Calculated properties

Within r2SCAN+rVV10, one Re atom on free-standing single-layer h-BN from which one hexagonal ring of six atoms is removed (where it lands) is found to have a Bader partial charge of rhenium of 0.87 e, a local magnetic moment on the Re atom from Hirshfeld partitioning of 3.46 μ_B, a total magnetisation of 3 μ_B, a distance of closest approach between Re and N atoms of 2.09 Å and a distance of closest approach between Re and B atoms of 2.22 Å.
amorphous TaN with one added Re atom (relaxed from the largest voids, mean over sites) was studied in r2SCAN meta-GGA (remark: a learned potential made the glass), where its Bader charge of Re at its equilibrium site equals -0.01 e, its Bader volume of Re at rest equals 17.9 Å³, its μ(Re) at the equilibrium site equals 0.0 μ_B and its equilibrium distance between Re and the closest atom equals 2.07 Å.
one Re atom on free-standing monolayer graphene with a V2 defect singly H-terminated at all 4 rim sites (where it lands) was studied in r2SCAN+rVV10, where its Bader partial charge of rhenium equals 0.53 e, its local magnetic moment on the Re atom from Hirshfeld partitioning equals 2.77 μ_B, its total magnetisation equals 3 μ_B and its distance of closest approach between Re and C atoms equals 2.15 Å.
Within r2SCAN+rVV10, single Re atom on freestanding pristine monolayer 1T-HfSe2 (where it lands) is found to have a Bader partial charge of rhenium of 0.05 e, a local magnetic moment on the Re atom from Hirshfeld partitioning of 0.72 μ_B, a total magnetisation of 1 μ_B, a distance of closest approach between Re and Se atoms of 2.39 Å and a distance of closest approach between Re and Hf atoms of 2.80 Å.
Re at an Ta site in a-Ta36Si14N50 (mean over sites) was studied in r2SCAN meta-GGA (remark: a learned potential made the glass), where its Bader partial charge of rhenium equals 0.86 e, its atomic volume of Re from Bader analysis equals 13.9 Å³, its magnetic moment of the rhenium atom, m(Re) equals 0.0 μ_B and its shortest Re–X distance (X = any atom) equals 2.08 Å.
an extra Re atom in amorphous TiN (relaxed from the largest voids, mean over sites) was studied in r2SCAN meta-GGA (remark: a learned potential made the glass), where its QTAIM charge of Re at the saddle point of the hop with the smallest migration barrier equals 0.11 e, its QTAIM atomic volume of Re at the saddle point of the hop with the smallest migration barrier equals 17.8 Å³, its magnetic moment of Re at the easiest hop's saddle equals 0.0 μ_B and its nearest-neighbor distance of Re at the saddle point of the lowest-barrier hop equals 2.00 Å.
Re on Nb's site at the top of the slip by 1/2[1-11] on (110) in Nb in Im-3m was studied in r2SCAN meta-GGA, where its net atomic charge of Re from Bader analysis, site nearest the fault plane equals -1.55 e, its nearest-neighbour distance of Re at the site closest to the fault plane equals 2.694 Å, its Q_Bader(Re), far from the fault equals -1.58 e, its d_NN(Re) far from the fault equals 2.794 Å and its relaxation volume at a bulk-like site far from the fault plane equals -4.3 Å³.
amorphous Ta2N with one added Re atom (relaxed from the largest voids, mean over sites) was studied in r2SCAN meta-GGA (remark: a learned potential made the glass), where its QTAIM charge of Re at the saddle point of the hop with the smallest migration barrier equals -0.64 e, its QTAIM atomic volume of Re at the saddle point of the hop with the smallest migration barrier equals 19.8 Å³, its magnetic moment of Re at the easiest hop's saddle equals 0.0 μ_B and its nearest-neighbor distance of Re at the saddle point of the lowest-barrier hop equals 2.14 Å.
Rhenium on a ruthenium site at a coherent twin boundary (CTB) on (10-12) in Ru in P63/mmc, No. 194 was studied in r2SCAN meta-GGA, where its Bader charge of Re on the tighter site in the fault plane equals 0.36 e, its Re nearest-neighbour distance at the tighter fault-plane site equals 2.527 Å, its Q_Bader(Re), far from the fault equals 0.35 e, its d_NN(Re) far from the fault equals 2.635 Å and its relaxation volume at a bulk-like site far from the fault plane equals 1.1 Å³.
Within r2SCAN+rVV10, Re single atom + V_S(top) in free-standing 1H-WS2 monolayer (where it lands from above) is found to have a Bader partial charge of rhenium of 0.14 e, a local magnetic moment on the Re atom from Hirshfeld partitioning of 2.60 μ_B, a total magnetisation of 3 μ_B and a distance of closest approach between Re and W atoms of 2.62 Å.
isolated Re atom on a suspended pristine 1H-MoTe2 monolayer (where it lands) was studied in r2SCAN+rVV10, where its Bader partial charge of rhenium equals 0.02 e, its local magnetic moment on the Re atom from Hirshfeld partitioning equals 2.04 μ_B, its total magnetisation equals 3 μ_B, its distance of closest approach between Re and Te atoms equals 2.52 Å and its distance of closest approach between Re and Mo atoms equals 2.72 Å.
one Re atom on free-standing monolayer 1H-MoS2 with two neighbouring S vacancies in the upper face (where it lands from above) was studied in r2SCAN+rVV10, where its Bader partial charge of rhenium equals 0.19 e, its local magnetic moment on the Re atom from Hirshfeld partitioning equals 0.91 μ_B, its total magnetisation equals 1 μ_B, its distance of closest approach between Re and Mo atoms equals 2.34 Å and its distance of closest approach between Re and S atoms equals 2.40 Å.